DFT results

Formula  Space group  Functional  Result
MnSrNa2I6  R3, No. 146  r2SCAN+U+rVV10  E_hull 48 meV atom⁻¹; crystal density 4.20 g cm⁻³; E_form (SOC) -1.362 eV atom⁻¹
ScBeTlS3  Cmcm, No. 63  r²SCAN  CBM effective mass 1.40 mₑ